* the gas-phase reaction MoF5(SH) → MoF5 + SH: a collision-limit estimate on ωB97M-V//PBE0-D3(BJ) (remark: not checked against measurements) log10 of an upper bound on the high-pressure rate constant in s⁻¹ (200 °C) 7.0, log10 of an upper bound on the high-pressure rate constant in s⁻¹ (300 °C) 9.0, log10 of an upper bound on the high-pressure rate constant in s⁻¹ (400 °C) 10.4
* gas-phase reaction ZnMe(GeH3) → ZnMe + GeH3: a collision-limit estimate on PBE0-D3(BJ) (remark: not checked against measurements) log10 of an upper bound on the high-pressure rate constant in s⁻¹ (200 °C) -12.8, log10 of an upper bound on the high-pressure rate constant in s⁻¹ (300 °C) -7.6, log10 of an upper bound on the high-pressure rate constant in s⁻¹ (400 °C) -3.8
* the gas-phase reaction TiF(NMe2)3 → TiF(NMe2)2 + NMe2: a collision-limit estimate on ωB97M-V//PBE0-D3(BJ) (remark: not checked against measurements; unsure, as CCSD(T) disagrees) log10 of an upper bound on the high-pressure rate constant in s⁻¹ (200 °C) -13.9, log10 of an upper bound on the high-pressure rate constant in s⁻¹ (300 °C) -8.0, log10 of an upper bound on the high-pressure rate constant in s⁻¹ (400 °C) -3.8
* gas-phase reaction [SiF2]2 → 2 SiF2: a collision-limit estimate on r2SCAN-D4//PBE0-D3(BJ) (remark: not checked against measurements) log10 of an upper bound on the high-pressure rate constant in s⁻¹ (200 °C) 12.1, log10 of an upper bound on the high-pressure rate constant in s⁻¹ (300 °C) 13.0
* the gas-phase reaction Si(NMe2)3(OEt) → Si(NMe2)2(OEt) + NMe2: a collision-limit estimate on r2SCAN-D4//PBE0-D3(BJ) (remark: not checked against measurements) log10 of an upper bound on the high-pressure rate constant in s⁻¹ (200 °C) -21.1, log10 of an upper bound on the high-pressure rate constant in s⁻¹ (300 °C) -13.8, log10 of an upper bound on the high-pressure rate constant in s⁻¹ (400 °C) -8.7
* gas-phase reaction [InHCl2]2 → 2 InHCl2: a collision-limit estimate on CCSD(T)//PBE0-D3(BJ) (remark: not checked against measurements) log10 of an upper bound on the high-pressure rate constant in s⁻¹ (200 °C) 4.3, log10 of an upper bound on the high-pressure rate constant in s⁻¹ (300 °C) 6.8, log10 of an upper bound on the high-pressure rate constant in s⁻¹ (400 °C) 8.5
* gas-phase reaction Pt(MeCp)Me3 → PtMe3 + MeCp: a collision-limit estimate on PBE0-D3(BJ) (remark: not checked against measurements) log10 of an upper bound on the high-pressure rate constant in s⁻¹ (200 °C) -11.0, log10 of an upper bound on the high-pressure rate constant in s⁻¹ (300 °C) -5.4, log10 of an upper bound on the high-pressure rate constant in s⁻¹ (400 °C) -1.5
* gas-phase reaction Li(NEt2) → Li + NEt2: a collision-limit estimate on ωB97M-V//PBE0-D3(BJ) (remark: not checked against measurements) log10 of an upper bound on the high-pressure rate constant in s⁻¹ (200 °C) -11.2, log10 of an upper bound on the high-pressure rate constant in s⁻¹ (300 °C) -6.4, log10 of an upper bound on the high-pressure rate constant in s⁻¹ (400 °C) -3.0
* gas-phase reaction SnCl3(NMe2) → SnCl2(NMe2) + Cl: a collision-limit estimate on r2SCAN-D4//PBE0-D3(BJ) (remark: not checked against measurements) log10 of an upper bound on the high-pressure rate constant in s⁻¹ (200 °C) -16.0, log10 of an upper bound on the high-pressure rate constant in s⁻¹ (300 °C) -10.1, log10 of an upper bound on the high-pressure rate constant in s⁻¹ (400 °C) -6.0
* gas-phase reaction ReO3F → ReO3 + F: a collision-limit estimate on CCSD(T)//PBE0-D3(BJ) (remark: not checked against measurements) log10 of an upper bound on the high-pressure rate constant in s⁻¹ (200 °C) -39.3, log10 of an upper bound on the high-pressure rate constant in s⁻¹ (300 °C) -29.4, log10 of an upper bound on the high-pressure rate constant in s⁻¹ (400 °C) -22.4
* gas-phase reaction [AlMe2Cl]2 → 2 AlMe2Cl: a collision-limit estimate on ωB97M(2)//PBE0-D3(BJ) (remark: not checked against measurements) log10 of an upper bound on the high-pressure rate constant in s⁻¹ (200 °C) 5.5, log10 of an upper bound on the high-pressure rate constant in s⁻¹ (300 °C) 7.8, log10 of an upper bound on the high-pressure rate constant in s⁻¹ (400 °C) 9.4
* gas-phase reaction Y(iPrCp)3 → Y(iPrCp)2 + iPrCp: a collision-limit estimate on r2SCAN-D4//PBE0-D3(BJ) (remark: not checked against measurements) log10 of an upper bound on the high-pressure rate constant in s⁻¹ (200 °C) -20.2, log10 of an upper bound on the high-pressure rate constant in s⁻¹ (300 °C) -12.9, log10 of an upper bound on the high-pressure rate constant in s⁻¹ (400 °C) -7.8
* gas-phase reaction MoH5 → MoH4 + H: a collision-limit estimate on CCSD(T)//PBE0-D3(BJ) (remark: not checked against measurements) log10 of an upper bound on the high-pressure rate constant in s⁻¹ (200 °C) -8.4, log10 of an upper bound on the high-pressure rate constant in s⁻¹ (300 °C) -4.2, log10 of an upper bound on the high-pressure rate constant in s⁻¹ (400 °C) -1.3
* gas-phase reaction ScCp2(NHtBu) → ScCp2 + NHtBu: a collision-limit estimate on ωB97M-V//PBE0-D3(BJ) (remark: not checked against measurements) log10 of an upper bound on the high-pressure rate constant in s⁻¹ (200 °C) -17.2, log10 of an upper bound on the high-pressure rate constant in s⁻¹ (300 °C) -10.6, log10 of an upper bound on the high-pressure rate constant in s⁻¹ (400 °C) -5.9
* gas-phase reaction ZnH(OH) → Zn(OH) + H: a collision-limit estimate on r2SCAN-D4//PBE0-D3(BJ) (remark: not checked against measurements) log10 of an upper bound on the high-pressure rate constant in s⁻¹ (200 °C) -20.3, log10 of an upper bound on the high-pressure rate constant in s⁻¹ (300 °C) -13.9, log10 of an upper bound on the high-pressure rate constant in s⁻¹ (400 °C) -9.3
* gas-phase reaction TaF4(NEt2) → TaF4 + NEt2: a collision-limit estimate on CCSD(T)//PBE0-D3(BJ) (remark: not checked against measurements) log10 of an upper bound on the high-pressure rate constant in s⁻¹ (200 °C) -21.0, log10 of an upper bound on the high-pressure rate constant in s⁻¹ (300 °C) -13.8, log10 of an upper bound on the high-pressure rate constant in s⁻¹ (400 °C) -8.8
* gas-phase reaction Cr(PF3)6 → Cr(PF3)5 + PF3: a collision-limit estimate on ωB97M-V//PBE0-D3(BJ) (remark: not checked against measurements) log10 of an upper bound on the high-pressure rate constant in s⁻¹ (200 °C) 0.9, log10 of an upper bound on the high-pressure rate constant in s⁻¹ (300 °C) 4.6, log10 of an upper bound on the high-pressure rate constant in s⁻¹ (400 °C) 7.1
* gas-phase reaction Si(NH2)3(NMe2) → Si(NH2)2(NMe2) + NH2: a collision-limit estimate on r2SCAN-D4//PBE0-D3(BJ) (remark: not checked against measurements) log10 of an upper bound on the high-pressure rate constant in s⁻¹ (200 °C) -28.7, log10 of an upper bound on the high-pressure rate constant in s⁻¹ (300 °C) -20.3, log10 of an upper bound on the high-pressure rate constant in s⁻¹ (400 °C) -14.4
* the gas-phase reaction MoO2(Me-amd)2 → MoO2(Me-amd) + Me-amd, Me-amd: N,N'-dimethylacetamidinato: a collision-limit estimate on r2SCAN-D4//PBE0-D3(BJ) (remark: not checked against measurements) log10 of an upper bound on the high-pressure rate constant in s⁻¹ (200 °C) -9.5, log10 of an upper bound on the high-pressure rate constant in s⁻¹ (300 °C) -4.2, log10 of an upper bound on the high-pressure rate constant in s⁻¹ (400 °C) -0.5
* gas-phase reaction HfBr(OMe)3 → HfBr(OMe)2 + OMe: a collision-limit estimate on r2SCAN-D4//PBE0-D3(BJ) (remark: not checked against measurements) log10 of an upper bound on the high-pressure rate constant in s⁻¹ (200 °C) -32.3, log10 of an upper bound on the high-pressure rate constant in s⁻¹ (300 °C) -23.2, log10 of an upper bound on the high-pressure rate constant in s⁻¹ (400 °C) -16.8
* gas-phase reaction FeCpMe(CO)2 → FeCpMe(CO) + CO: a collision-limit estimate on CCSD(T)//PBE0-D3(BJ) (remark: not checked against measurements; a large T1 diagnostic) log10 of an upper bound on the high-pressure rate constant in s⁻¹ (200 °C) 0.7, log10 of an upper bound on the high-pressure rate constant in s⁻¹ (300 °C) 4.0, log10 of an upper bound on the high-pressure rate constant in s⁻¹ (400 °C) 6.2
* gas-phase reaction RuCp2 → RuCp + Cp: a collision-limit estimate on ωB97M(2)//PBE0-D3(BJ) (remark: not checked against measurements; far from the other functionals) log10 of an upper bound on the high-pressure rate constant in s⁻¹ (200 °C) -47.4, log10 of an upper bound on the high-pressure rate constant in s⁻¹ (300 °C) -35.2, log10 of an upper bound on the high-pressure rate constant in s⁻¹ (400 °C) -26.7
* gas-phase reaction Si(OSiMe3)4 → Si(OSiMe3)3 + OSiMe3: a collision-limit estimate on PBE0-D3(BJ) (remark: not checked against measurements) log10 of an upper bound on the high-pressure rate constant in s⁻¹ (200 °C) -44.4, log10 of an upper bound on the high-pressure rate constant in s⁻¹ (300 °C) -33.1, log10 of an upper bound on the high-pressure rate constant in s⁻¹ (400 °C) -25.1
* the gas-phase reaction PdMe2(PMe3)2 → PdMe(PMe3)2 + Me: a collision-limit estimate on r2SCAN-D4//PBE0-D3(BJ) (remark: not checked against measurements) log10 of an upper bound on the high-pressure rate constant in s⁻¹ (200 °C) -4.1, log10 of an upper bound on the high-pressure rate constant in s⁻¹ (300 °C) 0.0, log10 of an upper bound on the high-pressure rate constant in s⁻¹ (400 °C) 2.8